Calculated properties

At the GGA-PBEsol level, tetragonal (P42/nmc) ZrO2 with Ga on 6.25% of the cation sites and compensating vacancies on 1.56% of the O sites (stress-free, one quasi-random Zr30Ga2O63 cell) (remark: not checked against measurements) shows a mean high-frequency relative permittivity of 5.50.